Computed values

| Formula | Space group | System | Method | Remark | Calculated minimum direct band gap [eV] |
|---|---|---|---|---|---|
| Mg2YSbO6 | R3 | - | rSCAN | - | 4.450 |
| AsSb5 | No. 8 | (001) in-plane biaxial strain of -0.8% | HSE06+D3(BJ) | doubtful | 0.260 |
| trirutile-type lithium hexafluorotitanate | - | - | HSE12 | - | 7.347 |
| HfO6Si2 | No. 21 | - | HSE06@PBE | - | 6.982 |